Computed values

Task: estimate the r2SCAN result for As on Si's site next to interstitial C in 4H-SiC (P63mc) (4H polytype, charge -1, C1 symmetry, local vibrational mode: the highest of 2, mainly a stretch of C-C).
Answer: share of the mode's kinetic energy (on the defect's C) 0.59, share of the mode's kinetic energy (on a C 1.45 Å from the defect's C) 0.37 and angle of the motion from the c axis (for the defect's C) 60 degrees

Q: What does harmonic transition-state theory on RPBE//rev-vdW-DF2 give for the loss of one H atom from adsorbed CH3CH(CH3)OH to the Mo(110) surface, leaving CH3CH(CH3)O* and H*, at a CH2CHCH2 precoverage of 2.7 per nm² (1.12 nm² cell) (remark: the barrier may be too high, as the path starts above the reactants' lowest state; may be too fast, as any rise to the separated fragments isn't counted; the reactant is unbound in this method, so this means little)?
A: The log10 of the forward rate constant in s⁻¹ (200 °C) is 7.3, the log10 of the forward rate constant in s⁻¹ (300 °C) is 8.3 and the log10 of the forward rate constant in s⁻¹ (400 °C) is 9.0.

Task: estimate the r²SCAN with HSE06 band edges result for an erbium substitutional on gallium in ordered Ga0.875Al0.125As (No. 216) (an ordered alloy, on the 24g site with 4 As neighbours at a mean 2.46 Å).
Answer: only stable charge 0.00 e

Task: estimate the PBEsol ΔSCF on r²SCAN geometries result for La on Zr's site next to N on O's site in HfZrO4 (Pc) (polar orthorhombic phase, Hf and Zr in alternate (001) planes, charge 0, on the O site with 2 Zr at 2.04 to 2.16 Å and 1 Hf at 2.13 Å, atom: N with 1 O at 1.54 Å, 2 Zr at 2.12 to 2.82 Å, 1 Hf at 2.14 Å and 1 La at 2.44 Å, part of the defect) (remark: such values missed their lab check).
Answer: core-level N 1s binding-energy shift (relative to N on O's site at charge -1) 2.59 eV